DFT results

When CsLiPbF6 in P312 is calculated with r2SCAN, the static dielectric constant ε0 is 6.